| Formula | Symmetry | Theory | Average bond length from Ti to its 7 closest atoms [angstrom] |
|---|---|---|---|
| monoclinic TiZrO4 (titanium zirconium oxide) | Pc | DFT (PBE) | 2.149 |